Formula	System	Functional	ΔΦ (after minus before adsorption) [eV]	Harmonic ν$_{max}$ of the adsorbate [cm-1]
C2H2 adsorbed on Al/Ir-terminated IrAl(110) precovered with 15.6 Al per nm²	1.02 nm² cell	rev-vdW-DF2	-0.35	3027